Computed values

[LDA] CsK2Cl3 (C2/m) (remark: doubtful): hole mass (harmonic mean over directions) = 1.394 m_e
[HSE06@PBE] rutile GeO2, (100) slab, 4.4 Å film: ionization energy = 9.96 eV
[revPBE] TiO2 (Pnma), (010) slab, 5.6 Å film: electron affinity = 4.24 eV; vs measured: TiO2 (phase not stated): electron affinity 4.1 eV (from conduction band minimum versus vacuum)
[GGA-PBE] B20 NiSi (P2_13), (001) slab, 8.9 Å film (remark: doubtful: the average over energy may be far from the value at the Fermi level itself, and can even change the other way): density of states within about 0.2 eV of the Fermi level = 0.336 states/eV per atom